Relaxed structures from a DFT study of Zn on Si's site next to interstitial Co in Si (Fd-3m)

They can include metastable forms and reference structures, such as a clean host or a free molecule. Learned potentials proposed many of the starting structures, and made any amorphous part.

A periodic cell (CoSi255Zn, charge -1, net moment 2 μB), relaxed in HSE06:
257
Lattice="-10.8781 10.8781 10.8781 10.8781 -10.8781 10.8781 10.8781 10.8781 -10.8781" pbc="T T T"
Si 9.518 9.517 -9.519
Si 10.88 8.162 -8.155
Si 8.159 10.878 -8.158
Si 9.518 6.804 -6.794
Si 6.798 9.519 -6.798
Si 6.801 14.948 -6.789
Si 10.88 5.441 -5.439
Si 8.159 8.162 -5.435
Si 5.437 10.877 -5.437
Si 8.16 13.592 -5.433
Si 5.438 16.313 -5.438
Si 14.958 4.083 -4.08
Si 6.797 6.799 -4.079
Si 12.241 6.8 -4.08
Si 9.521 9.52 -4.078
Si 6.798 12.236 -4.077
Si 16.317 2.723 -2.718
Si 2.725 5.434 -2.724
Si 8.158 5.439 -2.72
Si 13.583 5.424 -2.718
Si 5.436 8.16 -2.72
Si 10.881 8.158 -2.718
Si 8.16 10.88 -2.721
Si 5.437 13.596 -2.718
Si 2.747 16.345 -2.723
Si 4.08 1.36 -1.358
Si 9.516 1.357 -1.359
Si 14.957 1.361 -1.36
Si 6.799 4.079 -1.359
Si 12.228 4.069 -1.362
Si 4.075 6.8 -1.361
Si 9.519 6.798 -1.36
Si 14.935 6.777 -1.361
Si 6.797 9.524 -1.366
Si 4.074 12.237 -1.361
Si 1.408 15.006 -1.348
Si 5.44 0.001 0.003
Si 10.876 -0.001 0.002
Si 2.715 2.722 -0.003
Si 8.157 2.718 0.002
Si 13.593 2.718 0.001
Si 5.437 5.441 -0.003
Si 10.876 5.434 0.001
Si 16.313 5.437 0.004
Si 2.714 8.161 -0.002
Si 8.159 8.169 -0.011
Si 13.595 8.154 0.004
Si 5.436 10.879 -0.001
Si 2.722 13.597 0.007
Si 8.159 13.594 -0.003
Si -0.001 16.32 0.007
Si 6.797 6.816 1.342
Si 4.08 -1.358 1.363
Si 9.517 -1.358 1.365
Si 1.355 1.36 1.355
Si 6.8 1.359 1.365
Si 12.234 1.36 1.362
Si 17.677 1.361 1.36
Si -1.359 4.083 1.359
Si 4.076 4.081 1.357
Si 9.518 4.076 1.362
Si 14.956 4.076 1.361
Si 1.356 6.8 1.358
Si 12.234 6.798 1.361
Si 4.075 9.52 1.359
Si 9.519 9.519 1.36
Si 1.361 12.23 1.364
Si 6.797 12.238 1.359
Si 4.082 14.959 1.363
Si 1.361 17.68 1.363
Si 5.441 -2.717 2.725
Si 2.714 0.005 2.714
Si 8.151 -0.008 2.732
Si 13.625 0.004 2.692
Si -0.001 2.721 2.717
Si 5.431 2.719 2.716
Si 10.874 2.715 2.734
Si 16.316 2.718 2.724
Si -2.721 5.424 2.734
Si 2.716 5.441 2.718
Si 13.597 5.439 2.72
Si 8.162 5.467 2.692
Si -0.007 8.166 2.71
Si 5.437 8.162 2.717
Si 10.876 8.158 2.724
Si 2.725 10.883 2.725
Si 8.158 10.879 2.72
Si 0 13.598 2.716
Si 5.442 13.6 2.723
Si -2.715 16.323 2.725
Si 2.721 16.319 2.723
Si 12.286 -1.371 4.031
Si 6.787 4.128 4.031
Si 4.081 -4.078 4.083
Si 1.364 -1.359 4.081
Si 6.795 -1.363 4.095
Si -1.358 1.359 4.08
Si 4.075 1.352 4.078
Si 9.51 1.352 4.092
Si 14.955 1.36 4.083
Si 1.361 4.078 4.081
Si 12.237 4.079 4.08
Si -1.359 6.8 4.076
Si 4.076 6.802 4.078
Si 9.518 6.797 4.083
Si 14.956 6.798 4.083
Si 1.357 9.519 4.075
Si 6.799 9.518 4.08
Si 12.228 9.521 4.089
Si -1.362 12.236 4.074
Si 4.084 12.238 4.084
Si 1.358 14.956 4.078
Si 5.447 -5.43 5.446
Si 10.878 -5.436 5.439
Si 2.729 -2.712 5.446
Si 8.18 -2.71 5.442
Si 13.6 -2.727 5.44
Si 10.916 -0.07 5.401
Si 0.004 0.001 5.44
Si 5.448 0.021 5.442
Si 2.723 2.72 5.439
Si 13.583 2.715 5.443
Si 8.088 2.757 5.402
Si -0.001 5.441 5.438
Si 5.432 5.442 5.44
Si 10.874 5.425 5.443
Si -2.721 8.158 5.436
Si 2.715 8.162 5.437
Si 8.157 8.157 5.441
Si 13.593 8.158 5.441
Si -0.001 10.879 5.435
Si 5.442 10.879 5.443
Si 10.872 10.88 5.445
Si -2.719 13.597 5.435
Si 2.721 13.599 5.439
Si -5.436 16.313 5.437
Si 9.516 -6.793 6.801
Si 6.801 -4.061 6.804
Si 12.239 -4.084 6.807
Si 4.097 -1.357 6.804
Si 9.536 -1.355 6.781
Si 14.952 -1.358 6.8
Si 1.365 1.358 6.801
Si 6.803 1.378 6.782
Si 12.225 1.352 6.807
Si -1.358 4.079 6.8
Si 4.075 4.081 6.807
Si 9.51 4.067 6.807
Si 14.955 4.075 6.798
Si -4.079 6.798 6.798
Si 1.355 6.804 6.799
Si 6.8 6.793 6.8
Si 12.234 6.797 6.799
Si -6.8 9.519 6.798
Si -1.362 9.52 6.796
Si 4.08 9.517 6.799
Si 9.516 9.518 6.801
Si -4.079 12.236 6.796
Si 1.359 12.237 6.797
Si 6.8 12.241 6.8
Si -6.794 14.953 6.799
Si -1.361 14.957 6.797
Co 9.459 1.301 6.859
Si 10.875 -2.71 8.137
Si 5.448 2.717 8.138
Si 10.877 -8.155 8.158
Si 8.158 -5.43 8.16
Si 5.419 -2.739 8.186
Zn 8.07 -0.087 8.246
Si 2.729 -0.001 8.16
Si 13.585 -0.008 8.167
Si 0.003 2.718 8.158
Si 10.915 2.757 8.229
Si -2.719 5.439 8.159
Si 2.714 5.445 8.154
Si 8.151 5.427 8.167
Si -5.429 8.169 8.158
Si -0.004 8.162 8.158
Si 5.44 8.156 8.158
Si 10.876 8.157 8.16
Si -8.159 10.879 8.159
Si -2.719 10.88 8.157
Si 2.719 10.878 8.158
Si 8.16 10.88 8.157
Si -5.436 13.594 8.158
Si -0.007 13.591 8.157
Si 9.516 -9.516 9.517
Si 6.799 -6.794 9.518
Si 12.236 -6.794 9.517
Si 9.513 -4.061 9.516
Si 1.364 -1.36 9.518
Si 12.223 -1.363 9.522
Si -1.358 1.358 9.517
Si 4.097 1.354 9.516
Si 9.535 1.377 9.514
Si -4.08 4.079 9.518
Si 1.364 4.077 9.517
Si 6.795 4.064 9.522
Si -6.782 6.816 9.52
Si -1.36 6.8 9.52
Si 4.08 6.795 9.517
Si 9.517 6.794 9.517
Si -9.519 9.518 9.518
Si -4.074 9.524 9.52
Si 1.359 9.519 9.519
Si 6.804 9.517 9.513
Si 6.745 -1.413 9.572
Si 8.157 -8.155 10.878
Si 10.871 -5.43 10.87
Si 8.131 -2.739 10.898
Si 0.003 -0.001 10.878
Si 5.419 -0.028 10.898
Si 10.875 0.021 10.869
Si 2.728 2.713 10.87
Si 8.179 2.717 10.869
Si -5.436 5.441 10.88
Si 0.002 5.435 10.875
Si 5.441 5.434 10.876
Si -8.157 8.162 10.88
Si -2.719 8.16 10.881
Si 2.722 8.157 10.875
Si 8.159 8.156 10.877
Si 5.45 10.879 10.867
Si 10.874 10.879 10.875
Si 9.513 -1.358 12.22
Si 1.363 1.361 12.237
Si 6.801 1.354 12.22
Si -1.36 4.075 12.233
Si 4.081 4.076 12.236
Si 9.51 4.081 12.242
Si -4.078 6.8 12.242
Si 1.361 6.796 12.235
Si 6.8 6.795 12.237
Si 4.097 9.516 12.22
Si 6.8 -4.101 12.26
Si 4.057 -1.358 12.26
Si 5.435 -2.724 13.6
Si 2.704 -0.001 13.613
Si 8.157 -0.001 13.588
Si 0.001 2.719 13.596
Si 5.447 2.713 13.589
Si -2.715 5.434 13.592
Si 2.721 5.436 13.596
Si -0.001 8.151 13.595
Si 5.442 8.157 13.595
Si 6.799 -1.36 14.953
Si -1.361 1.362 14.958
Si 4.08 1.361 14.954
Si -4.079 4.084 14.96
Si 1.358 4.08 14.959
Si 6.8 4.077 14.953
Si -1.368 6.795 14.956
Si 4.082 6.796 14.956
Si 5.439 -0.001 16.314
Si -2.719 2.723 16.318
Si 2.721 2.719 16.316
Si 1.359 1.362 17.678

A periodic cell (CoSi255Zn, charge +1), relaxed in DD-r2SCAN (8.5% exact exchange):
257
Lattice="-10.8755 10.8755 10.8755 10.8755 -10.8755 10.8755 10.8755 10.8755 -10.8755" pbc="T T T"
Si 9.514 9.515 -9.515
Si 10.873 8.156 -8.156
Si 9.514 6.796 -6.798
Si 12.232 9.515 -6.797
Si 9.514 12.232 -6.795
Si 8.154 8.155 -5.438
Si 13.59 8.153 -5.438
Si 5.438 10.876 -5.437
Si 10.874 10.874 -5.437
Si 9.514 4.077 -4.079
Si 6.794 6.795 -4.08
Si 12.231 6.786 -4.089
Si 4.08 9.518 -4.076
Si 9.515 9.515 -4.077
Si 6.8 12.234 -4.075
Si 4.081 14.955 -4.074
Si 10.873 2.719 -2.719
Si 16.283 2.729 -2.689
Si 2.719 5.431 -2.716
Si 8.154 5.437 -2.72
Si 13.59 5.437 -2.722
Si 10.874 8.139 -2.736
Si 5.438 8.154 -2.721
Si 8.159 10.878 -2.714
Si 5.442 13.592 -2.713
Si 4.078 1.36 -1.359
Si 9.514 1.36 -1.36
Si 1.358 4.078 -1.355
Si 6.792 4.08 -1.363
Si 12.232 4.078 -1.36
Si 4.08 6.799 -1.357
Si 9.515 6.798 -1.36
Si 14.956 6.788 -1.363
Si 6.8 9.515 -1.36
Si 12.244 9.485 -1.39
Si 4.077 12.236 -1.36
Si 1.358 14.955 -1.36
Si 1.357 20.391 -1.359
Si 14.936 1.355 -1.342
Si 1.362 9.533 -1.342
Si 0 -0.001 0.002
Si 5.438 0.001 0.001
Si 10.876 0.001 -0.001
Si 16.313 0.001 0.002
Si 2.719 2.718 0.002
Si 8.153 2.719 -0.003
Si 13.585 2.722 0.009
Si 0 5.436 0.004
Si 5.438 5.438 0.001
Si 10.874 5.438 -0.001
Si 13.601 8.146 -0.007
Si 2.717 8.155 0.002
Si 8.159 8.161 0.003
Si 10.903 10.839 -0.036
Si -0.004 10.884 0.009
Si 5.432 10.869 -0.006
Si 2.716 13.593 -0.001
Si 5.434 16.307 -0.001
Si 2.716 19.031 0.001
Si 9.515 -1.356 1.36
Si 14.954 -1.36 1.361
Si 4.06 -1.342 1.356
Si 1.354 1.363 1.36
Si 6.796 1.362 1.359
Si 12.23 1.36 1.364
Si 17.672 1.359 1.362
Si -1.357 4.075 1.363
Si 4.078 4.08 1.36
Si 9.514 4.08 1.357
Si 14.954 4.078 1.362
Si 1.359 6.797 1.362
Si 6.8 6.8 1.359
Si 12.237 6.796 1.357
Si -1.36 9.515 1.362
Si 4.077 9.515 1.361
Si 9.532 9.523 1.354
Si 1.358 12.239 1.364
Si 6.79 12.229 1.353
Si 4.073 14.953 1.36
Si 1.356 17.673 1.359
Si 5.408 -2.69 2.73
Si 2.709 0.009 2.722
Si 8.157 0.004 2.718
Si 13.594 0.001 2.718
Si 19.029 -0.003 2.719
Si -0.001 2.719 2.722
Si 5.437 2.72 2.719
Si 10.874 2.721 2.719
Si 16.313 2.719 2.72
Si -2.713 5.431 2.722
Si 2.721 5.44 2.719
Si 8.156 5.438 2.718
Si 13.595 5.438 2.72
Si -0.001 8.156 2.72
Si 5.442 8.162 2.717
Si 10.878 8.156 2.716
Si -2.72 10.874 2.72
Si 2.716 10.874 2.718
Si 8.171 10.896 2.706
Si -0.004 13.594 2.719
Si 5.436 13.586 2.711
Si 2.714 16.311 2.718
Si 9.516 -4.062 4.078
Si 6.798 -1.353 4.077
Si 12.233 -1.356 4.078
Si 17.668 -1.364 4.08
Si 4.078 1.361 4.078
Si 9.518 1.362 4.076
Si 14.953 1.36 4.08
Si -4.079 4.077 4.08
Si 1.361 4.079 4.08
Si 6.797 4.08 4.077
Si 12.236 4.08 4.08
Si -1.359 6.796 4.08
Si 4.081 6.801 4.08
Si 9.519 6.797 4.075
Si -4.08 9.515 4.079
Si 1.358 9.515 4.08
Si 6.808 9.524 4.077
Si -1.362 12.232 4.08
Si 4.073 12.235 4.078
Si 9.445 12.254 4.148
Si 1.356 14.951 4.076
Si 6.78 14.953 4.078
Si 4.071 17.671 4.077
Si 5.435 -5.43 5.446
Si 8.148 -2.717 5.446
Si 13.595 -2.716 5.432
Si 5.44 0.003 5.437
Si 10.876 0.004 5.436
Si -2.72 2.718 5.439
Si 2.72 2.719 5.439
Si 8.162 2.722 5.431
Si 13.596 2.719 5.44
Si -5.438 5.437 5.44
Si 0 5.437 5.439
Si 5.438 5.439 5.437
Si 10.876 5.438 5.438
Si -2.719 8.155 5.44
Si 2.717 8.155 5.438
Si 8.162 8.159 5.432
Si -0.001 10.872 5.44
Si 5.434 10.874 5.432
Si -2.721 13.593 5.438
Si 2.714 13.593 5.436
Si -0.004 16.306 5.431
Si 10.894 -5.381 5.495
Si 8.098 13.575 5.495
Si 9.516 -6.798 6.814
Si 6.791 -4.074 6.802
Si 4.081 -1.363 6.788
Si 9.516 -1.353 6.796
Si 1.362 1.356 6.796
Si 6.808 1.362 6.786
Si 12.234 1.362 6.798
Si -1.356 4.074 6.797
Si 4.078 4.078 6.798
Si 9.516 4.08 6.797
Si -4.077 6.795 6.799
Si 1.359 6.794 6.801
Si 6.799 6.799 6.795
Si 12.234 6.8 6.794
Si -1.362 9.512 6.801
Si 4.075 9.513 6.799
Si 9.516 9.524 6.786
Si -4.082 12.234 6.794
Si 1.356 12.234 6.798
Si 4.071 14.952 6.796
Si 12.251 -4.022 6.854
Si 6.74 12.218 6.854
Si 2.725 -0.007 8.146
Si 5.454 2.72 8.139
Si 8.148 -5.43 8.159
Si 5.434 -2.716 8.16
Si 10.864 -2.69 8.186
Si 8.157 0.003 8.154
Si 13.592 0.001 8.156
Si 0.002 2.715 8.156
Si 10.875 2.72 8.157
Si -2.714 5.431 8.16
Si 2.716 5.434 8.161
Si 8.156 5.439 8.156
Si 13.593 5.438 8.156
Si -5.436 8.154 8.156
Si 0.001 8.151 8.163
Si 5.439 8.156 8.154
Si 10.877 8.162 8.151
Si -8.151 10.869 8.161
Si -2.72 10.876 8.156
Si 2.716 10.876 8.156
Si 8.162 10.874 8.16
Si -5.444 13.592 8.151
Si 9.515 -9.516 9.52
Si 6.798 -6.799 9.523
Si 9.516 -4.08 9.523
Si 6.805 -1.363 9.513
Si 4.109 1.349 9.485
Si -1.344 1.353 9.524
Si 9.516 1.361 9.516
Si -4.068 4.077 9.525
Si 1.365 4.061 9.524
Si 6.796 4.079 9.515
Si -6.8 6.799 9.514
Si -1.359 6.785 9.525
Si 4.078 6.794 9.515
Si 9.513 6.801 9.512
Si -4.081 9.518 9.514
Si 1.358 9.516 9.516
Si 6.794 9.513 9.518
Si 2.754 2.69 10.839
Si 8.157 -8.158 10.879
Si 5.44 -5.439 10.879
Si 8.157 -2.722 10.879
Si 5.447 -0.007 10.869
Si -2.704 2.705 10.897
Si 8.155 2.719 10.874
Si 0.012 5.422 10.897
Si 5.432 5.434 10.878
Si 10.874 5.44 10.873
Si -2.714 8.159 10.875
Si 2.724 8.161 10.869
Si 8.155 8.155 10.877
Si 6.808 -4.09 12.238
Si 4.109 -1.391 12.225
Si 1.433 1.284 12.16
Si 6.798 1.356 12.232
Si 4.07 4.061 12.229
Si 9.513 4.079 12.233
Si 1.365 6.803 12.229
Si 6.793 6.794 12.235
Si -4.135 6.853 12.219
Si -1.43 4.148 12.254
Zn 0.119 2.599 13.475
Si 5.455 -2.737 13.595
Si 2.755 -0.037 13.565
Si 5.437 2.715 13.591
Si 2.697 5.422 13.581
Si 8.155 5.437 13.594
Si -2.777 5.495 13.575
Si 0.007 8.158 13.586
Si 5.431 8.151 13.593
Si 1.364 -1.352 14.937
Si 4.07 1.353 14.937
Co -1.262 3.979 14.855
Si 4.078 -4.078 14.954
Si 1.339 4.148 15.024
Si 6.796 4.074 14.95
Si 4.069 6.785 14.953
Si 2.716 -2.715 16.31
Si 0.012 0.021 16.298
Si 5.432 0.002 16.31
Si 2.697 2.706 16.298
Si 5.434 5.431 16.307
Si 4.078 -1.361 17.669
Si 1.365 1.353 17.679
Si 4.069 4.077 17.661
Si 0.007 2.71 19.033

A periodic cell (CoSi255Zn, net moment 1 μB), relaxed in DD-r2SCAN (8.5% exact exchange):
257
Lattice="-10.8755 10.8755 10.8755 10.8755 -10.8755 10.8755 10.8755 10.8755 -10.8755" pbc="T T T"
Si 10.875 8.157 -8.155
Si 8.157 10.874 -8.158
Si 14.951 6.797 -6.795
Si 6.798 9.513 -6.799
Si 6.799 14.944 -6.786
Si 10.874 5.438 -5.438
Si 8.157 8.155 -5.439
Si 5.44 10.873 -5.437
Si 8.159 13.588 -5.432
Si 14.953 4.081 -4.077
Si 6.797 6.796 -4.08
Si 12.234 6.797 -4.079
Si 4.08 9.519 -4.076
Si 9.517 9.515 -4.078
Si 6.799 12.232 -4.076
Si 4.082 14.953 -4.076
Si 5.433 2.721 -2.719
Si 16.313 2.722 -2.718
Si 8.156 5.437 -2.72
Si 13.577 5.424 -2.718
Si 5.439 8.156 -2.718
Si 10.876 8.156 -2.718
Si 2.717 10.867 -2.709
Si 8.158 10.877 -2.718
Si 5.439 13.592 -2.717
Si 2.746 16.339 -2.723
Si 4.075 1.361 -1.36
Si 14.953 1.359 -1.361
Si 6.796 4.078 -1.361
Si 12.224 4.068 -1.362
Si 4.079 6.797 -1.359
Si 9.515 6.797 -1.361
Si 14.925 6.774 -1.354
Si 6.797 9.521 -1.363
Si 4.079 12.236 -1.358
Si 1.365 9.516 -1.341
Si 1.408 15.001 -1.347
Si 5.436 0 0
Si 2.714 2.721 -0.003
Si 8.155 2.716 -0.002
Si 13.591 2.719 -0.002
Si 5.437 5.437 -0.002
Si 10.873 5.435 -0.001
Si 16.307 5.435 0.006
Si 2.724 8.152 0.007
Si 8.158 8.166 -0.009
Si 13.585 8.152 0.007
Si 0.015 10.882 0.012
Si 5.438 10.875 0.002
Si 2.723 13.593 0.007
Si -0.003 16.313 0.005
Si 6.794 6.813 1.343
Si 4.073 -1.358 1.358
Si 9.513 -1.357 1.357
Si 1.351 1.36 1.352
Si 6.795 1.36 1.359
Si 12.232 1.36 1.355
Si 17.674 1.359 1.359
Si -1.361 4.081 1.36
Si 4.074 4.08 1.356
Si 9.514 4.077 1.356
Si 14.951 4.073 1.361
Si 1.356 6.797 1.362
Si 12.227 6.795 1.363
Si 4.08 9.518 1.364
Si 9.515 9.516 1.363
Si 1.369 12.231 1.374
Si 6.797 12.236 1.362
Si 4.082 14.955 1.363
Si 1.359 17.673 1.362
Si 10.867 -2.719 2.717
Si 2.707 0.002 2.709
Si 8.146 -0.008 2.721
Si 13.621 0.01 2.692
Si -0.002 2.72 2.717
Si 5.43 2.717 2.715
Si 10.878 2.723 2.72
Si 16.315 2.719 2.722
Si -2.72 5.424 2.736
Si 2.716 5.437 2.72
Si 13.595 5.439 2.718
Si 8.161 5.464 2.692
Si -0.004 8.16 2.717
Si 5.439 8.157 2.721
Si 10.872 8.154 2.726
Si 2.728 10.877 2.73
Si 8.156 10.875 2.721
Si 0 13.592 2.72
Si 5.441 13.596 2.724
Si -2.717 16.306 2.715
Si 2.718 16.312 2.721
Si 12.285 -1.374 4.028
Si 6.785 4.126 4.03
Si 9.508 -4.061 4.095
Si 1.359 -1.36 4.079
Si 6.779 -1.359 4.072
Si -1.359 1.358 4.078
Si 4.063 1.355 4.068
Si 9.505 1.364 4.068
Si 14.958 1.36 4.081
Si 1.358 4.077 4.08
Si 12.237 4.08 4.076
Si -1.359 6.797 4.079
Si 4.075 6.798 4.078
Si 9.514 6.793 4.084
Si 14.95 6.795 4.086
Si 1.359 9.516 4.078
Si 6.798 9.515 4.081
Si 12.224 9.517 4.089
Si -1.362 12.232 4.077
Si 4.085 12.235 4.086
Si 1.358 14.952 4.079
Si -1.36 17.669 4.076
Si 5.44 -5.43 5.443
Si 10.867 -5.427 5.446
Si 2.72 -2.715 5.441
Si 13.596 -2.719 5.445
Si 0 0 5.438
Si 5.425 0.007 5.422
Si 10.927 -0.018 5.386
Si 2.717 2.716 5.438
Si 13.593 2.723 5.434
Si 8.104 2.755 5.391
Si -5.437 5.435 5.44
Si 0 5.438 5.438
Si 5.432 5.438 5.44
Si 10.873 5.421 5.44
Si -2.72 8.156 5.437
Si 2.717 8.157 5.438
Si 8.155 8.153 5.442
Si 13.587 8.154 5.441
Si -0.001 10.875 5.437
Si 5.442 10.875 5.443
Si 10.868 10.877 5.445
Si -2.721 13.593 5.436
Si 2.72 13.595 5.439
Si -5.437 16.311 5.436
Si 8.138 -2.684 5.457
Si 9.573 -1.336 6.741
Si 6.809 1.358 6.726
Si 9.511 -6.793 6.802
Si 14.948 -6.792 6.797
Si 6.787 -4.065 6.813
Si 12.218 -4.062 6.805
Si 4.085 -1.362 6.802
Si 1.36 1.357 6.8
Si 12.245 1.364 6.808
Si -1.358 4.077 6.799
Si 4.086 4.063 6.801
Si 9.509 4.06 6.804
Si -4.077 6.797 6.798
Si 1.362 6.794 6.798
Si 6.798 6.79 6.799
Si 12.229 6.793 6.799
Si -1.36 9.515 6.796
Si 4.08 9.513 6.798
Si 9.512 9.515 6.801
Si -4.083 12.236 6.796
Si 1.36 12.233 6.796
Si 6.798 12.237 6.8
Si -1.362 14.952 6.796
Co 9.452 1.239 6.862
Si 5.463 2.691 8.139
Si 10.873 -8.153 8.157
Si 8.153 -5.431 8.16
Si 13.587 -5.429 8.158
Si 5.404 -2.741 8.185
Si 10.856 -2.685 8.175
Si 2.721 -0.003 8.157
Si 0.001 2.718 8.158
Si 10.922 2.756 8.209
Si -2.718 5.437 8.157
Si 2.723 5.431 8.154
Si 8.149 5.422 8.164
Si -5.429 8.166 8.155
Si 0 8.155 8.156
Si 5.439 8.151 8.158
Si 10.871 8.153 8.158
Si -2.72 10.877 8.154
Si 2.72 10.874 8.156
Si 8.156 10.876 8.157
Si -0.006 13.588 8.154
Zn 8.016 -0.024 8.297
Si 9.513 -9.514 9.515
Si 6.794 -6.794 9.519
Si 12.23 -6.792 9.516
Si 9.5 -4.065 9.525
Si 1.359 -1.36 9.518
Si 4.094 1.345 9.513
Si -1.358 1.361 9.52
Si 9.587 1.358 9.503
Si -4.077 4.078 9.517
Si 1.364 4.074 9.517
Si 6.798 4.054 9.514
Si -6.781 6.813 9.519
Si -1.358 6.796 9.516
Si 4.081 6.788 9.515
Si 9.514 6.79 9.514
Si -4.075 9.521 9.516
Si 1.361 9.513 9.515
Si 6.801 9.513 9.512
Si 12.232 9.515 9.515
Si -1.362 12.232 9.514
Si 6.742 -1.426 9.571
Si 8.173 2.69 10.849
Si 8.155 -8.154 10.876
Si 10.87 -5.43 10.872
Si 8.128 -2.741 10.909
Si 0.001 0 10.879
Si 5.413 -0.031 10.9
Si -2.719 2.721 10.88
Si 2.727 2.711 10.869
Si -5.436 5.437 10.875
Si 0.001 5.436 10.875
Si 5.441 5.425 10.872
Si -8.159 8.157 10.874
Si -2.72 8.156 10.874
Si 2.721 8.153 10.873
Si 8.155 8.151 10.874
Si -0.001 10.873 10.873
Si 5.446 10.877 10.867
Si 10.869 10.875 10.871
Si 9.511 -1.362 12.228
Si 6.799 1.345 12.218
Si 1.361 1.361 12.236
Si -1.359 4.084 12.241
Si 4.079 4.072 12.234
Si 9.512 4.062 12.227
Si -4.079 6.797 12.234
Si 1.36 6.795 12.235
Si 6.797 6.788 12.232
Si 4.093 9.511 12.22
Si 9.515 9.513 12.233
Si 6.792 -4.102 12.263
Si 4.053 -1.365 12.26
Si 5.43 -2.724 13.603
Si 2.703 0 13.61
Si 8.156 -0.003 13.592
Si 0 2.722 13.596
Si 5.444 2.711 13.585
Si -2.721 5.447 13.602
Si 2.718 5.435 13.595
Si -5.445 8.152 13.589
Si 5.44 8.153 13.592
Si 6.796 4.074 14.949
Si 6.795 -1.36 14.954
Si -1.361 1.361 14.956
Si 4.077 1.361 14.952
Si -4.079 4.083 14.959
Si 1.355 4.084 14.958
Si 4.078 6.795 14.953
Si 5.434 0 16.312
Si -2.719 2.722 16.315
Si 2.717 2.722 16.313
Si 4.075 -1.36 17.673
Si 1.357 1.361 17.674
Si 2.716 0 19.032
